DFT results

At the GGA-PBEsol level, Nb3TiO8 (space group P2/m) (-1.5% uniaxial strain along [001]) shows an average DOS within approximately ±0.4 eV of the Fermi level of 0.477 states/eV per atom, an energy relative to the unstrained structure of 1.049 meV atom⁻¹ and a tension-positive uniaxial stress of -1.888 GPa.

According to revPBE, B2 LiMg (space group Pm3̄m) (under 1.5 GPa) (remark: without LO-TO splitting) has a maximum zone-center phonon frequency (no LO-TO splitting) of 333 cm^-1.

According to GGA-PBE, ordered Ge₀.₅Si₀.₅O₂ (space group C2/m) (under 6 GPa) has a direction-averaged hole mass mh (harmonic mean) of 1.259 m_e.

According to PBE+D3(BJ), ZnSiN₂ (space group P3m1) (biaxial ε∥ = +2.4%, (0001) plane) (remark: without LO-TO splitting) has a maximum zone-center phonon frequency (no LO-TO splitting) of 980 cm^-1.